DFT results

Crystal	System	Theory	Remark	Isotropic ⁹⁵Mo hyperfine coupling a [MHz]	Axial ⁹⁵Mo hyperfine coupling b (A∥ = a + 2b) [MHz]
monoclinic HfO₂	molybdenum in an interstitial position (Moᵢ), charge +1, spin 1/2, about C1 symmetry, nucleus: Mo with 6 O at 2.10 to 2.23 Å and 3 Hf at 2.58 to 2.70 Å, part of the defect and with the most spin	PBEsol on HSE06 geometries	transition-metal guests' couplings missed their lab check; the orbital term is left out, and may be large	-57.8	-22.0